Simulation summary

Calculations on a neutral niobium vacancy defect in Nb2CN in No. 164 (36-atom cell, chemical potentials of the pure elements) with PET-OMAD-S (machine-learned potential) yield an E_form of 4.42 eV.
Calculations on a neutral gallium vacancy defect (next to 4 N) in Ga2NP in No. 156 (32-atom cell, chemical potentials of the pure elements) with LDA (remark: doubtful: it includes the strain energy of another functional's geometry) yield an E_form of 4.87 eV.
Calculations on a neutral sulfur vacancy defect (site 4 of 8) in ordered Al2Ge0.5Si0.5S5 in No. 31 (32-atom cell, chemical potentials of the pure elements) with MACE-MPA-0 (machine-learned potential) yield an E_form of 0.85 eV.
Calculations on a neutral vanadium vacancy defect in MoPt2-type VNi2 (27-atom simulation cell, Ni-rich chemical potentials) with r2SCAN yield an E_form of 2.12 eV.
With LDA, we obtain for a neutral W vacancy in TaW2MoS8 in P-6m2 (36-atom cell, from the pure elements) (remark: doubtful: it includes the strain energy of another functional's geometry) an E_form of 6.64 eV.
Calculations on a neutral zinc vacancy defect (site 1 of 4) in ZnS (zinc sulphide) in No. 160 (32-atom simulation cell, Zn-rich chemical potentials) with vdW-DF2 (remark: doubtful: it includes the strain energy of another functional's geometry) yield an E_form of 3.53 eV.
Calculations on a neutral W vacancy (next to 6 Mo and 2 W) in W3Mo5 in Pmmm (32-atom cell, W-rich) with r2SCAN (remark: doubtful: it includes the strain energy of another functional's geometry) yield an E_form of 3.46 eV.
With PBE, we obtain for a neutral nitrogen vacancy defect in Hf2TiCN2 in No. 164 (24-atom cell, chemical potentials of the pure elements) an E_form of 2.85 eV.
With PBEsol, we obtain for a neutral carbon vacancy defect in rock-salt zirconium monocarbide in No. 225 (32-atom simulation cell, Zr-rich chemical potentials) (remark: doubtful: it includes the strain energy of another functional's geometry) an E_form of -0.73 eV.
Calculations on a neutral Zn vacancy in ZnGeN2 in P3m1 (36-atom cell, from the pure elements) with PET-OMat-S (machine-learned potential) yield an E_form of 3.85 eV.
Calculations on a neutral carbon vacancy defect (site 8 of 8) in ordered Sn0.125Si0.875C in No. 8 (32-atom cell, chemical potentials of the pure elements) with r2SCAN yield an E_form of 2.88 eV.
With rev-vdW-DF2, we obtain for a neutral antimony vacancy defect (site 2 of 3) in GeBiSb3Te7 in No. 156 (36-atom cell, chemical potentials of the pure elements) (remark: doubtful) an E_form of 1.76 eV.
Calculations on a neutral germanium vacancy defect (site 4 of 4) in ordered Sn0.125Si0.375Ge0.5 in No. 160 (32-atom cell, chemical potentials of the pure elements) with PBE yield an E_form of 1.00 eV.
Calculations on neutral antisite nickel on the aluminum sublattice (site 2 of 4) in NiCu2Al4 in No. 160 (28-atom cell, chemical potentials of the pure elements) with r2SCAN (remark: doubtful: it includes the strain energy of another functional's geometry) yield an E_form of -0.57 eV.
Calculations on a neutral gallium vacancy defect in GaAl6 in No. 12 (35-atom simulation cell, Al-rich chemical potentials) with PBEsol yield an E_form of 0.56 eV.
With r2SCAN, we obtain for a neutral Zr vacancy (site 2 of 2) in HfZr2TiN4 in Pmm2 (32-atom cell, from the pure elements) an E_form of 2.86 eV.